When [Ru(SO4)(H2O)5] dissolved in water (octahedral, singlet, ligand bound by 1 sulfuryl O; ligand, in any protonation state: sulfate) is calculated with B3LYP-D4/C-PCM with 12 explicit outer waters, the mean bond length from Ru to the ligand's sulfuryl O is 2.115 Å, the mean bond length ⟨Ru–O_w⟩ is 2.158 Å, the number of hydrogen bonds donated to outer-sphere water molecules is 8 and the number of H-bonds accepted by the solute from the outer waters is 8.